Calculated properties

When triclinic Ca4GeTe3Se2 in P1, #1 is calculated with LDA (remark: doubtful: it includes the strain energy of another functional's geometry), the enthalpy of formation is -1.46 eV atom⁻¹.